{"formula": "reaction acac* → CH3CCHC(CH3)O* + O* on Al-terminated θ-CuAl2(001)", "case": "acac: acetylacetonate", "xc": "harmonic transition-state theory on RPBE//rev-vdW-DF2", "remark": "the surface itself rearranges", "log10 of the forward rate constant in s⁻¹ at 200 °C": 12.9, "log10 of the forward rate constant in s⁻¹ at 300 °C": 13.0, "log10 of the forward rate constant in s⁻¹ at 400 °C": 13.1}
{"formula": "the reaction Al(N(CH3)2)(EtCp)* → Al(N(CH3)2)* + (EtCp)* on Al/Co-terminated CoAl(110)", "xc": "harmonic transition-state theory on rev-vdW-DF2", "remark": "this method missed its lab check on barriers; the program warned about an electronic state", "log10 of the forward rate constant in s⁻¹ at 200 °C": 9.4, "log10 of the forward rate constant in s⁻¹ at 300 °C": 10.2, "log10 of the forward rate constant in s⁻¹ at 400 °C": 10.8, "log10(k_rev/s⁻¹) at 300 °C, per site at unit coverages": 7.8}
{"formula": "Si2H6* dissociation to 2 SiH3* on the Si termination of CoSi2(111)", "xc": "harmonic transition-state theory on RPBE//rev-vdW-DF2", "remark": "an adsorbed state has a lower form, perhaps behind a barrier; the reactant is unbound in this method, so this means little", "log10 of the forward rate constant in s⁻¹ at 200 °C": 1.2, "log10 of the forward rate constant in s⁻¹ at 300 °C": 2.9, "log10 of the forward rate constant in s⁻¹ at 400 °C": 4.2}
{"formula": "the reaction Ru(CH3C(CH2)CH3)Cl(CO)3* → RuCl(CO)3* + CH3C(CH2)CH3* on Al-terminated RuAl(100)", "xc": "harmonic transition-state theory on r2SCAN+rVV10//rev-vdW-DF2", "remark": "the same calculation in rev-vdW-DF2 missed its lab check on barriers; only an estimate, as no saddle converged", "log10 of the forward rate constant in s⁻¹ at 200 °C": 10.6, "log10 of the forward rate constant in s⁻¹ at 300 °C": 11.2, "log10 of the forward rate constant in s⁻¹ at 400 °C": 11.6, "log10(k_rev/s⁻¹) at 300 °C, per site at unit coverages": 5.3}
{"formula": "CH3C(CH2)N(a) → CH3C(CH)N(a) + H(a) on the Mo(321) facet", "xc": "harmonic transition-state theory on RPBE//rev-vdW-DF2", "log10 of the forward rate constant in s⁻¹ at 200 °C": 9.7, "log10 of the forward rate constant in s⁻¹ at 300 °C": 10.4, "log10 of the forward rate constant in s⁻¹ at 400 °C": 10.9, "log10(k_rev/s⁻¹) at 300 °C, per site at unit coverages": 3.1}
{"formula": "reaction Rh(cyclo[CCH2CH2CHCHCH2CH2CH])(EtCp)* → Rh(EtCp)* + cyclo[CCH2CH2CHCHCH2CH2CH]* on Rh(211)", "xc": "harmonic transition-state theory on optB88-vdW//rev-vdW-DF2", "remark": "the same calculation in rev-vdW-DF2 missed its lab check on barriers; the saddle is mainly another motion than the bond's breaking", "log10 of the forward rate constant in s⁻¹ at 200 °C": 9.3, "log10 of the forward rate constant in s⁻¹ at 300 °C": 9.9, "log10 of the forward rate constant in s⁻¹ at 400 °C": 10.3, "log10(k_rev/s⁻¹) at 300 °C, per site at unit coverages": -1.4}
{"formula": "the reaction NiCl2* + Si* → NiCl* + SiCl* on Ni/Si-terminated NiSi(111)", "xc": "harmonic transition-state theory on r2SCAN+rVV10//rev-vdW-DF2", "remark": "the same calculation in rev-vdW-DF2 missed its lab check on barriers", "log10 of the forward rate constant in s⁻¹ at 200 °C, per site at unit coverages": 5.6, "log10 of the forward rate constant in s⁻¹ at 300 °C, per site at unit coverages": 6.9, "log10 of the forward rate constant in s⁻¹ at 400 °C, per site at unit coverages": 7.8, "log10(k_rev/s⁻¹) at 300 °C, per site at unit coverages": 3.8}
{"formula": "dissociation of adsorbed SiFCH3 into SiCH3* and F* on Si-terminated t-MoSi2(112) (tetragonal)", "xc": "harmonic transition-state theory on r2SCAN+rVV10//rev-vdW-DF2", "remark": "the same calculation in rev-vdW-DF2 missed its lab check on barriers", "log10 of the forward rate constant in s⁻¹ at 200 °C": 4.2, "log10 of the forward rate constant in s⁻¹ at 300 °C": 5.7, "log10 of the forward rate constant in s⁻¹ at 400 °C": 6.7}